When K2Ni3Se4 (space group Fddd, orthorhombic) is calculated with r2SCAN, the energy separation between the two highest valence bands is 0.00 eV.

We ran r2SCAN on Sc2ZrAu6 (space group C2/m, monoclinic) and found that its mean interband ε″ (800–2500 nm) is 35.